Simulation summary

## WMo2 (space group P-3m1), -1.5% uniaxial strain along [0001]
PET-OMat-S (machine-learned potential) results
volume: 15.8 Å³/atom

## tetragonal Mo3 Nb2 (space group I4/mmm)
r²SCAN results
volume: 16.5 Å³/atom

## TiGe3O6 (space group P4/mmm)
PBEsol results
volume: 10.9 Å³/atom

## Li2BiF5 (space group I4/m)
SevenNet-l3i5+D3(BJ) (machine-learned potential) results
volume: 15.2 Å³/atom